DFT results

## orthorhombic intermetallic Mn3Cu3Sn2 (#38)
AM05 results
D(E) averaged from about 0.4 eV below to about 0.4 eV above E_F: 0.745 states/eV per atom
electron spin polarization in an energy window around E_F: -19.04 %
largest local spin magnetic moment μ_spin: 2.798 μB

## triclinic tungsten molybdenum nitride W2MoN3 (#1)
GGA-PBE results
V/N: 10.3 A^3/atom

## orthorhombic In2AlSc3Y2N8 (#25)
r²SCANh results
remark: doubtful: it includes the strain energy of another functional's geometry
mixing energy relative to Y2Sc3In3N8 and Y2Sc3Al3N8 in the Pmm2 structure: 5.837 meV/atom

## CoAl6, (100) film, about 9 Å thick ({310} on the underlying cubic axes), with Ru for the outermost Al
r²SCAN+rVV10 results
remark: doubtful
D(E) averaged from about 0.2 eV below to about 0.2 eV above E_F: 0.404 states/eV per atom